First-principles data

With revPBE, we obtain for Gd3AlC in Pm-3m a DOS within ~0.2 eV of E_F of 0.517 states/eV per atom, a spin polarization near the Fermi level of -25.79 % and a maximum spin magnetic moment on a single atom of 7.209 Bohr magnetons.